CsCl-type AlRu (ε = -3% along [111], all other strain components zero) was studied in LDA (remark: without LO-TO splitting), where its highest-frequency Γ mode without LO–TO splitting equals 371 cm^-1. lunar caustic (AgNO3) (R-3c) was studied in PBE (remark: without LO-TO splitting), where its highest-frequency Γ mode without LO–TO splitting equals 1278 cm^-1.